Computed values

monoclinic K4Au4Se3S [Pm, #6]
functional: PBEsol
volume: 32.3 Å³/atom

NiSiGe [Pmn21]
functional: PET-OMat-S (machine-learned potential)
remark: without LO-TO splitting
highest zone-center phonon: 376 cm-1

monoclinic Cd3AsBr3 [Pm, #6]
functional: PBEsol
lowest optical phonon at the zone centre (negative if imaginary): 24.47 cm⁻¹

tetragonal SiSe2 [I-42d, #122], +2.4% biaxial strain in the (001) plane
functional: PBEsol
lowest optical phonon at the zone centre (negative if imaginary): 63.74 cm⁻¹
mean lattice thermal conductivity at 300 K: 4.785 W/(m K)
lattice thermal conductivity across the c axis at 300 K: 4.640 W/(m K)
lattice thermal conductivity along the c axis at 300 K: 5.077 W/(m K)
mean lattice thermal conductivity at 300 K with a single isotope of each element: 4.978 W/(m K)

TlScCl2F4 [C2/m]
functional: CAM-B3LYP
theoretical smallest direct gap: 6.504 eV

RbSr2O6At [R-3]
functional: PBEsol
elastic constant C13: 19.83 GPa
elastic constant C33: 84.22 GPa
elastic constant C44: 23.82 GPa
Poisson's ratio (Hill average): 0.280
longitudinal speed of sound in a polycrystal: 3.986 km/s
transverse speed of sound in a polycrystal: 2.203 km/s

tetragonal Zr-Pt-Ag compound ZrPtAg [I4mm, #107]
functional: HSE06
bulk modulus: 152 GPa

monoclinic Rh-Pt-Ga compound Rh3PtGa2 [P2/m, #10], +1% biaxial strain in the (001) plane
functional: PBEsol
lowest optical phonon at the zone centre (negative if imaginary): 66.52 cm⁻¹

orthorhombic MgSbS [Pmn21, #31]
functional: MACE-MPA-0 (machine-learned potential)
volume: 23.2 Å³/atom

HfZrO4 [Pc]
functional: HSE06+BSE
binding energy of the lowest direct exciton: 0.592 eV
energy of the lowest bright exciton: 5.288 eV
refractive index at 589 nm with excitons: 2.299

orthorhombic Y-Rh-Al-Ga compound Y2Rh4AlGa3 [Amm2, #38]
functional: r2SCAN
density of states within about 0.4 eV of the Fermi level: 0.452 states/eV per atom
highest zone-centre vibration of the computed cell: 361.9 cm⁻¹
energy of mixing from YRh2Ga2 and YRh2Al2 in the I4/mmm structure: -5.461 meV/atom

monoclinic molybdenum bismuth arsenide (MoBiAs) [C2/m, #12]
functional: LDA
theoretical band gap: 0.00 eV

MgCo5 [P-62m]
functional: r2SCAN
remark: doubtful: it relaxed to a cell whose proportions differ from the given one's by over 8%
formation energy: 0.10 eV/atom

CaIn2SnO6 [R3], +1.5% biaxial strain in the (10-10) plane
functional: r2SCAN
static dielectric constant: 11.7

NbRu2Al [Fm-3m], +1% uniaxial strain along [111]
functional: PBEsol
density of states within about 0.2 eV of the Fermi level: 0.079 states/eV per atom
energy relative to the unstrained cell: 1.314 meV/atom
uniaxial stress, positive in tension: 2.958 GPa

monoclinic TlCl2Br [Cm, #8], at 4.5 GPa
functional: rev-vdW-DF2
volume: 25.2 Å³/atom